Q: What does ωB97M-V//ωB97X-D3(BJ) give for the SiH3⁻ + Br dissociation channel of electron attachment to an isolated SiH3Br molecule (remark: not checked against measurements)?
A: The thermochemical threshold energy at 0 K is 2.46 eV.

Task: estimate the B2GP-PLYP-D3(BJ)//ωB97X-D3(BJ) result for the gas-phase ion-pair formation e⁻ + Cu(hfac) → Cu⁺ + hfac⁻ + e⁻ (hfac: hexafluoroacetylacetonato) (remark: not checked against measurements).
Answer: thermochemical threshold energy at 0 K 7.60 eV

Q: What does CCSD(T)//ωB97X-D3(BJ) give for the gas-phase dissociative electron attachment e⁻ + SiF3(OMe) → SiF2(OMe)⁻ + F (remark: not checked against measurements)?
A: The thermochemical threshold energy at 0 K is 5.06 eV.

Q: What does CCSD(T)//ωB97X-D3(BJ) give for the gas-phase dissociative electron attachment e⁻ + RhOF → RhF + O⁻ (remark: not checked against measurements; some of this molecule's thresholds have a large triples correction)?
A: The thermochemical threshold energy at 0 K is 2.90 eV.

Task: estimate the B2GP-PLYP-D3(BJ)//ωB97X-D3(BJ) result for the gas-phase dissociative ionization e⁻ + MoOCl(OMe) → MoO(OMe)⁺ + Cl + 2 e⁻ (remark: not checked against measurements).
Answer: thermochemical threshold energy at 0 K 11.91 eV

Q: What does CCSD(T)//ωB97X-D3(BJ) give for the gas-phase ion-pair formation e⁻ + SiMe(NH2) → SiMe⁺ + NH2⁻ + e⁻ (remark: not checked against measurements)?
A: The thermochemical threshold energy at 0 K is 10.79 eV.

Task: estimate the B2GP-PLYP-D3(BJ)//ωB97X-D3(BJ) result for the VBr⁻ + Br dissociation channel of electron attachment to an isolated VBr2 molecule (remark: not checked against measurements; a ground state's spin is unsure).
Answer: thermochemical threshold energy at 0 K 2.96 eV

Q: What does ωB97M-V//ωB97X-D3(BJ) give for the electron-induced fragmentation of a free C(OH) molecule into a singly charged carbon cation, neutral OH and 2 outgoing electrons (remark: not checked against measurements)?
A: The thermochemical threshold energy at 0 K is 16.89 eV.